We ran RPBE on the (100) surface of Sc2PtGe in P21/m and found that its H adsorption energy (RPBE) is -0.35 eV, its CH₃ adsorption energy (RPBE) is 0.61 eV and its RPBE-calculated ΔE_ads(H) − ΔE_ads(CH₃) is -0.96 eV. When Zr₅Ga₂C₃ in No. 166 is calculated with r²SCAN, the shear modulus G is 104 GPa and the modulus of elasticity is 253 GPa. We ran r²SCAN on the (011) surface of Zn8Ta15MoN32 in P1 and found that its surface energy is 1.99 J m⁻². We ran r2SCAN+rVV10 on Sr(PF₆)₂ (strontium hexafluorophosphate) in No. 115 and found that its enthalpy of formation is -3.15 eV atom⁻¹. When sodium incorporated on the strontium sublattice (Na_Sr) in Sr₅Ge₂N₆ in No. 19 is calculated with the study of a defect (r2SCAN, against HSE06's band edges), the formation energy of the defect with the Fermi level at mid-gap, under growth conditions that favour it is 1.02 eV. When BaFeIrAs₂ in No. 119 is calculated with r²SCAN, the bulk elastic modulus is 77 GPa. We ran r²SCAN on the (2 1 1) facet of quadruple perovskite SrCu₃Ru₄O₁₂ and found that its surface energy is 1.53 J m⁻². When the (0 0 1) facet of SmBi₂O₄Br in No. 123 is calculated with r2SCAN+rVV10 (remark: 4f levels left out), the CBM depth below vacuum (semi-local functional) is 5.41 eV and the ionization potential (semilocal DFT) is 7.05 eV. We ran r2SCAN+rVV10 on La₂ICl₅ in No. 6 and found that its enthalpy of formation is -2.67 eV atom⁻¹. When U₂RhGe₂ in No. 12 is calculated with r²SCAN, the shear modulus G is 41 GPa and the modulus of elasticity is 108 GPa. We ran r2SCAN+rVV10 on the (1 1 -1) facet of HgAu₂GeTe₃S in No. 8 (remark: perhaps lowered by a distortion) and found that its surface energy is 0.28 J m⁻². When the (1 0 0) facet of ScZr₃N in No. 221 is calculated with the study of a molecule's splitting in DFT (r2SCAN, on a path from the gas that only a learned potential relaxed) (remark: on the ScZr side of (100)), the H₂ dissociation barrier starting from the gas-phase molecule at the r2SCAN level is 0 eV. We ran r2SCAN+rVV10 on MgSbO2Cl in P21/m and found that its density is 4.43 g/cm³, its E_hull (compound itself excluded from the hull) is 12 meV atom⁻¹ and its atomization energy per atom is 4.34 eV atom⁻¹. We ran r²SCAN on Nb₂C (diniobium carbide) in No. 164 and found that its shear modulus G is 96 GPa and its modulus of elasticity is 252 GPa. When Ti2TaO6 in P-31m is calculated with r²SCAN, the shear modulus G is 134 GPa and the modulus of elasticity is 339 GPa. We ran r²SCAN on a neutral carbon monovacancy (V_C) in HfTaC₂ in No. 166 and found that its formation energy of a vacancy of the most electronegative species is 1.22 eV and its ΔM_tot per vacancy is 0.00 μB. We ran HSE06 on SnS₃ in No. 11 and found that its calculated direct band gap is 0.90 eV and its calculated band gap in the presence of spin-orbit coupling is 0.83 eV. We ran a hydrogen-like model (on r2SCAN's band mass) on strontium incorporated on the gallium sublattice (Sr_Ga) in GaAlSb₂ in No. 160 (remark: a hydrogen-like estimate) and found that its acceptor transition level relative to the valence band maximum is 0.03 eV and its deepest defect energy level (above the VBM or below the CBM, whichever is closer) is 0.03 eV. When AgCdAlTe₃ in No. 81 is calculated with r2SCAN+rVV10, the enthalpy of formation is -0.43 eV atom⁻¹. Experiment gives Zn2SiO4 (willemite, R-3) a band gap of 5.4 eV and a density of 3.9 g/cm³. We ran HSE06 on zinc silicate-III in No. 62 and found that its calculated direct band gap is 4.66 eV, its density is 4.20 g/cm³ and its E_hull (compound itself excluded from the hull) is 13 meV atom⁻¹. We ran r²SCAN on Tc at infinite dilution in ScHf₅N₄ in No. 12 and found that its E_sol(Tc_Hf) is 1.59 eV, its enthalpy of solution of Tc substituting for Hf at the solubility limit is 2.48 eV and its relaxation volume of Tc on the Hf site is -6.5 Å³. We ran RPBE on the (0 0 1) facet of WGe₂ (tungsten digermanide) in No. 62 and found that its surface energy is 1.51 J m⁻². When a neutral sulfur monovacancy (V_S) in Cd₃ZnS₄ in No. 215 (under sulfur-rich conditions) is calculated with HSE06, the defect formation enthalpy ΔH_f is 2.85 eV. When the (1 1 1) facet of Zr₆PdZn in No. 200 (slab: large) is calculated with r²SCAN, the r²SCAN adsorption energy of H is -1.24 eV, the r²SCAN adsorption energy of O is -3.95 eV and the hydrogen adsorption energy minus oxygen adsorption energy with the r2SCAN meta-GGA functional is 2.71 eV.